Computed values

BaMg₂Sn₂ (space group P4/nmm) by r2SCAN, from the optical spectrum => intraband plasma energy ħω_p 4.18 eV
ThSn4Sb5 (space group R-3m) by r2SCAN, from the optical spectrum => intraband plasma energy ħω_p 3.07 eV
ThSiI (space group P3̄m1) by r2SCAN+rVV10, from the optical spectrum => intraband plasma energy ħω_p 3.92 eV
Mg3AuGa2Al3 (space group P-62m) by r2SCAN, from the optical spectrum => intraband plasma energy ħω_p 6.18 eV
HfRe₂ (space group P6₃/mmc) by r2SCAN, from the optical spectrum => intraband plasma energy ħω_p 4.23 eV
Pd₅HgIn₄ (space group P4/mmm) by r2SCAN, from the optical spectrum => intraband plasma energy ħω_p 6.99 eV
RuPdAl2 (space group Fm-3m) by r2SCAN, from the optical spectrum => intraband plasma energy ħω_p 4.90 eV
BaN₂ (space group Pnma) by r2SCAN+D3, from the optical spectrum => intraband plasma energy ħω_p 3.92 eV